Computed values

The etch step (*Si)2SiCl2 + HCl(g) → (*Si)SiCl3 + *SiH (HCl breaking the Si-Si back bond; once the site has reacted with 1 HCl) on mono-H-terminated Si(111), one H per top-layer Si (in-plane supercell area: 1.15 nm2) was studied in ωB97M-V//r²SCAN+rVV10 (remark: not checked against measurements), where its adsorption energy of the unreacted molecule (negative = exothermic) equals -0.20 eV and its reaction energy from the separated reactants to the product equals -0.55 eV. Within rev-vdW-DF2//r²SCAN+rVV10, the etch step (*O)2GeF2 + H2O(g) → (*O)GeF2(OH) + *OH (H2O breaking the Ge-O back bond; once the site has reacted with 1 HF; Ge in place of the reacting Si atom) on α-cristobalite SiO2(101) with 4.9 single silanols per nm² (1.63 nm² cell) (remark: not checked against measurements) is found to have an adsorption energy of the pre-reaction complex (negative if exothermic) of -0.50 eV, a reaction energy from separated reactants to product of -0.06 eV and a reaction energy from separated reactants to product at the most favorable site found of -0.35 eV. The reaction BCl3(g) → BCl2* + Cl* (dissociative adsorption; BCl2 goes to the Ge atom and Cl to the Si atom) at the two atoms of one dimer (bare Si and bare Ge) on otherwise H-covered Si(001) with a (2×1) reconstruction (2.36 nm² simulation cell) was studied in r²SCAN+rVV10 (remark: not checked against measurements), where its precursor-state adsorption energy before reaction (negative = bound) equals -0.38 eV and its reaction energy relative to the separated reactants equals -2.09 eV.